{"formula": "Al₃As₂Sb", "sg": "#119", "case": "at 4 GPa", "xc": "r2SCAN meta-GGA", "computed minimum direct energy gap [eV]": 1.645}
{"formula": "Zr₂PtPd", "sg": "#65", "xc": "r2SCAN meta-GGA", "volume [Å³ per atom]": 18}
{"formula": "TaRh2B4", "sg": "Immm", "xc": "SCAN+rVV10", "remark": "doubtful: it includes the strain energy of another functional's geometry", "heat of formation [eV per atom]": -0.5}
{"formula": "ZnAlBiTe", "sg": "R3m", "xc": "rSCAN", "remark": "doubtful: it includes the strain energy of another functional's geometry", "heat of formation [eV per atom]": -0.3}
{"formula": "Ta4GaSiN2", "sg": "P-6m2", "xc": "r2SCAN meta-GGA", "computed energy band gap [eV]": 0.0}
{"formula": "ZrFe₄Au", "sg": "#216", "xc": "DFT-LDA", "volume [Å³ per atom]": 13}
{"formula": "Au₃CuAg₂", "sg": "#12", "case": "-1.5% uniaxial strain along [010]", "xc": "DFT (PBEsol)", "remark": "without LO-TO splitting", "highest optical phonon frequency at Γ [1/cm]": 179}
{"formula": "CrIr₃", "sg": "#10", "xc": "optB88-vdW", "remark": "not the ground state", "computed energy band gap [eV]": 0.0}
{"formula": "Cs₂Ag₂TiSe₄", "sg": "#21", "xc": "r2SCAN meta-GGA", "static dielectric constant ε0": 9}
{"formula": "CrMn2Ga", "sg": "Fm-3m", "xc": "r2SCAN meta-GGA", "remark": "doubtful: the run may have ended in a false, metastable or unconverged electronic or spin state", "lattice parameter along the a axis [angstrom]": 6.267, "mass density [g/cm3]": 6.250, "average nearest-neighbour interatomic distance [angstrom]": 2.714, "shortest Ga nearest-neighbour distance [angstrom]": 2.714, "maximum distance from Ga to its first-shell neighbors [angstrom]": 2.714}
{"formula": "TaAlIr₃", "sg": "#63", "xc": "OFR2", "average DOS within approximately ±0.2 eV of the Fermi level [states/eV per atom]": 0.441}
{"formula": "MoAlSb", "sg": "I4mm", "xc": "TM", "average DOS within approximately ±0.2 eV of the Fermi level [states/eV per atom]": 0.111}
{"formula": "Cd₆S₅Te", "sg": "#156", "xc": "Stillinger-Weber (force field)", "C44 [GPa]": 33.17, "Poisson's ratio (Hill)": 0.247, "longitudinal acoustic velocity (polycrystalline average) [km/s]": 4.582, "polycrystalline transverse sound velocity [km/s]": 2.656, "elastic-constant Debye temperature TD [K]": 295.5}
{"formula": "LaIn₂Al₂", "sg": "#139", "xc": "SCAN", "average DOS within approximately ±0.2 eV of the Fermi level [states/eV per atom]": 0.531}
{"formula": "TiAg₂", "sg": "#191", "xc": "EAM (force field)", "C44 [GPa]": 16.20, "Poisson's ratio (Hill)": 0.376, "longitudinal acoustic velocity (polycrystalline average) [km/s]": 4.388, "polycrystalline transverse sound velocity [km/s]": 1.957, "elastic-constant Debye temperature TD [K]": 251.9}
{"formula": "CsTaF₆ (cesium hexafluorotantalate)", "sg": "#225", "xc": "SCAN", "computed energy band gap [eV]": 7.2}